Calculated properties

Task: estimate the r2SCAN+rVV10 result for the reaction O-Zr(C5H5)(OH)2* + H2O → O-Zr(OH)3* + CpH (co-reactant's ligand exchange; following O-H* + ZrCp(NMe2)3 → O-Zr(C5H5)(NMe2)2* + HNMe2 and then O-Zr(C5H5)(NMe2)2* + H2O → O-Zr(C5H5)(NMe2)(OH)* + HNMe2 and then O-Zr(C5H5)(NMe2)(OH)* + H2O → O-Zr(C5H5)(OH)2* + HNMe2; the grafted Zr is bonded to one O of the surface) on α-cristobalite SiO₂(101) surface with 4.9 single silanol groups/nm² (in-plane supercell area of 1.63 nm²).
Answer: Hirshfeld charge on the reacting O atom in the transition state -0.32 e, Hirshfeld charge on the reacting H atom in the transition state 0.07 e, E_HOMO − E_vac of the slab after the reaction step with any gaseous product removed -7.62 eV, slab ε_LUMO referenced to the vacuum level (after the step, any evolved gas removed) -1.60 eV and Δμz per cell (z outward, surface after the step minus surface before, any gaseous product removed) -0.34 e Å